{"formula": "Al2 In1 Sb3(100)", "sg": "C2", "case": "slab thickness = 20.0 Å", "xc": "DFT (PBEsol)", "CBM depth below vacuum [eV]": 4.09}
{"formula": "Al2PSb", "sg": "I-42d", "case": "(110) surface, 10.3 Å film", "xc": "r²SCAN+D3(BJ)", "CBM depth below vacuum [eV]": 4.46}
{"formula": "BeGeN2", "sg": "Pna21", "case": "(010) surface, 14.8 Å film", "xc": "r2SCAN meta-GGA", "CBM depth below vacuum [eV]": 3.25}
{"formula": "Cr1 I6 Li1 Rb2", "case": "slab cut parallel to the (10-10) plane, approximately 14 Å thick, indexed in the ordered unit cell, with Br on the outermost I sites", "xc": "DFT (PBEsol)", "CBM depth below vacuum [eV]": 3.94}
{"formula": "Pd1 Se4 Sn1", "case": "neutral antisite Se on the Sn sublattice in a sheet, 36-atom supercell", "xc": "rev-vdW-DF2", "CBM depth below vacuum [eV]": 5.07}
{"formula": "Ga2Al3As3Sb2", "sg": "Imm2", "case": "(100) surface, 6.2 Å film", "xc": "HSE06 hybrid DFT", "CBM depth below vacuum [eV]": 4.75}
{"formula": "At1 H4 N1(110)", "sg": "P-43m", "case": "slab thickness = 12.3 Å", "xc": "r2SCAN meta-GGA", "CBM depth below vacuum [eV]": 2.26}
{"formula": "Mg2SeTe", "sg": "R-3m", "case": "(10-10) surface, 10.4 Å film", "xc": "MS0", "CBM depth below vacuum [eV]": 3.64}
{"formula": "Cd1 Se5 Sn4(100)", "sg": "I4/m", "case": "slab thickness = 9.3 Å", "xc": "TM", "CBM depth below vacuum [eV]": 3.75}
{"formula": "B1 Se1", "sg": "R3m", "case": "two-dimensional structure, 4-layer", "xc": "TASK", "CBM depth below vacuum [eV]": 2.40}
{"formula": "B-Ta2O5", "sg": "C2/c", "case": "(001) surface, 8.1 Å film", "xc": "HSE06 hybrid DFT", "CBM depth below vacuum [eV]": 4.97, "expt.": "Ta2O5 (phase not stated): electron affinity = 3.3 eV"}
{"formula": "monoclinic GaTe", "sg": "C2/m", "case": "two-dimensional structure, 1-layer", "xc": "r²SCAN+D3(BJ)", "CBM depth below vacuum [eV]": 3.42}
{"formula": "NaBeP", "sg": "P4/nmm", "case": "(100) surface, 9.4 Å film", "xc": "r2SCAN meta-GGA", "CBM depth below vacuum [eV]": 2.22}
{"formula": "Fe1 Sb1 Se1(010)", "sg": "P21/c", "case": "slab thickness = 12.1 Å", "xc": "HISS", "CBM depth below vacuum [eV]": 4.38}
{"formula": "Be2 P2 Ra1(100)", "sg": "I4/mmm", "case": "slab thickness = 9.4 Å", "xc": "r2SCAN meta-GGA", "CBM depth below vacuum [eV]": 3.46}
{"formula": "Mg1 Pb1 Se2(11-20)", "sg": "R3m", "case": "slab thickness = 12.0 Å", "xc": "DFT-LDA", "CBM depth below vacuum [eV]": 3.54}
{"formula": "NaCa3Bi2H", "sg": "Immm", "case": "(100) surface, 4.6 Å film", "xc": "HSE06 hybrid DFT", "CBM depth below vacuum [eV]": 1.89}
{"formula": "Bi2 S2 Se1", "sg": "R-3m", "case": "two-dimensional structure, 2-layer", "xc": "rVV10", "CBM depth below vacuum [eV]": 5.59}
{"formula": "Cd1 I4 V1", "case": "two-dimensional structure", "xc": "HSEsol", "CBM depth below vacuum [eV]": 3.98}
{"formula": "ordered InP0.75As0.25(11-20)", "sg": "R3m", "case": "slab thickness = 8.4 Å", "xc": "r²SCAN+D4", "CBM depth below vacuum [eV]": 3.87}
{"formula": "GeSi5", "sg": "P21/m", "case": "(010) surface, 5.8 Å film, hydrogen-capped", "xc": "DFT (PBEsol)", "CBM depth below vacuum [eV]": 3.38}
{"formula": "Rb2NaMnH6", "sg": "P-3m1", "case": "(11-20) surface, 11.9 Å film", "xc": "HISS", "CBM depth below vacuum [eV]": 1.44}
{"formula": "GeTe", "case": "sheet", "xc": "DFT (PBEsol)", "remark": "doubtful", "CBM depth below vacuum [eV]": 3.59}
{"formula": "Bi2Se2Te", "case": "S substituting for Se (3-fold site) in a sheet, 12.5% S", "xc": "r2SCAN meta-GGA", "remark": "doubtful", "CBM depth below vacuum [eV]": 4.44}